1. Ge$_6$SSe$_4$Te in P3m1, neutral Te monovacancy (V$_\text{Te}$), 48-atom cell, from the pure elements: rev-vdW-DF2 (remark: doubtful: it includes the strain energy of another functional's geometry) formation energy 2.44 eV
2. TbTlSe2 in R-3m: v2-sregTM density of states within about 0.2 eV of the Fermi level 1.309 states/eV per atom, mean Fermi velocity 0.564 10⁵ m/s, spin polarisation near the Fermi level -96.81 %, largest spin moment on one atom 5.768 μB
3. ScZr$_4$In in Cmmm: DFT-PBEsol (remark: without LO-TO splitting) highest zone-center phonon 198 cm⁻¹
4. dreyerite (BiVO$_4$): hybrid DFT (HSE06) computed widest gap near the Fermi level 3.759 eV, computed gap between filled and empty levels 3.759 eV
5. Ta$_2$VW$_3$ in P4/mmm, (110) surface plane, 6.7 Å film: r²SCAN+SOC work function 4.87 eV
6. LiCrBr4 in P2/m, sheet, 1 layer: PBEsol+SOC largest spin moment on one atom 2.923 μB, largest orbital moment on one atom, in size 0.031 μB
7. HfTiV$_2$N$_4$ in R3m: DFT-PBEsol lowest optical phonon at the zone centre (negative if imaginary) 119.5 cm⁻¹
8. SrAl$_3$Si in I4mm, Zn on the Si site (Zn$_\text{Si}$), 1 in 5: hybrid DFT (HSE06) density of states within about 0.4 eV of the Fermi level 0.273 states/eV per atom
9. Ba2ThCu2Se5 in C2/m: r²SCAN+D3(BJ)-ATM volume 26.4 Å³ per atom
10. LaAlSi$_2$ in P$\bar{3}$m1, (11$\bar{2}$0) surface plane, 8.3 Å film: r²SCAN+SOC (remark: doubtful: it includes the strain energy of another functional's geometry) surface energy 0.97 J/m²
11. Hf$_2$WCr$_3$ in R$\bar{3}$m, Zr on the Hf site (Zr$_\text{Hf}$), 25% Zr: M06-SX density of states within about 0.4 eV of the Fermi level 0.365 states/eV per atom
12. AlBAs2 in R3m, (11-20) surface, 9.2 Å film: DFT (LDA) computed smallest direct gap 0.792 eV
13. Ga$_3$Al$_5$As$_4$Sb$_4$ in R3m, Bi on the Sb site (Bi$_\text{Sb}$) (site 4 of 4), 1 in 12: DFT (r2SCAN) lattice constant a 4.192 Å, lattice constant c 82.32 Å, mean distance from the doped site to its 4 nearest neighbours 2.676 Å, change in volume per atom 0.366 %
14. Pd2NiTe2 in Ibam, (010) surface, 22.5 Å film: DFT (r2SCAN) surface energy 0.18 J/m²
15. RbF$_2$ in I4/mmm, Ba on the Rb site (Ba$_\text{Rb}$), 1 in 8: DFT (r2SCAN) substitution energy -6.51 eV
16. La$_2$AsSe in P4/mmm, (110) surface plane, 6.1 Å film: DFT (r2SCAN) work function 2.65 eV
17. Ti$_6$GaSn$_2$ in P31m, neutral H interstitial (H$_\text{i}$), 27-atom cell, from the pure elements: DFT (LDA) (remark: doubtful: it includes the strain energy of another functional's geometry) formation energy -1.13 eV
18. ScZrF$_6$ in Fm$\bar{3}$m, Lu on the Zr site (Lu$_\text{Zr}$), 1 in 4: DFT-PBEsol substitution energy -2.56 eV
19. Cs$_2$AgCl in Cmcm, neutral Cl monovacancy (V$_\text{Cl}$), 40-atom cell: hybrid DFT (HSE06) net spin moment of the cell 1 μB, largest spin moment on one atom 0.012 μB
20. TiMnIrSn in F$\bar{4}$3m: PBEsol+DMFT largest lasting moment of a d shell in the paramagnet 0.272 μB, largest instantaneous moment of a d shell 1.877 μB
21. Ti$_3$InN in C2/m, (100) surface plane, 8.9 Å film: r²SCAN+SOC work function 3.92 eV
22. CsInBr3 in R-3: DFT-PBEsol formation energy -1.36 eV per atom
23. CaMgP in I4/mmm: MACE-MPA-0 (machine-learned potential) lowest optical phonon at the zone centre (negative if imaginary) 121.3 cm⁻¹
24. BaSbAs in P2$_1$/m, (010) surface plane, 10.7 Å film: r²SCAN+SOC (remark: doubtful) density of states within about 0.2 eV of the Fermi level 0.496 states/eV per atom